Simulation summary

Crystal  Symmetry  Case  Method  Nearest Br–Mo separation [Å]  Nearest Br–Si separation [Å]  off-center displacement of Br from the vacancy at the nearest ideal Mo site [Å]
Mo3Si  Pm-3n  Br trapped at a vacancy of Mo, Br next to 6 Mo and 3 Si  r²SCAN  2.46  2.56  0.60